Computed values

According to r²SCAN-D4/SMD//B3LYP-D4, Si–N bond rupture upon H3PO4 attack on the silicon nitride model compound Si(NH2)2F-NHSiH3 in aqueous media (6 additional explicit H₂O, etchant at 1 mol L⁻¹, associative reaction path) (remark: this method missed its lab check; in ωB97M-V/SMD it lies below a neighboring minimum, so is no barrier from that side) has a Gibbs energy of the fifth transition state relative to the separated reactants (H transfer, 25 °C) of -74.5 kJ/mol.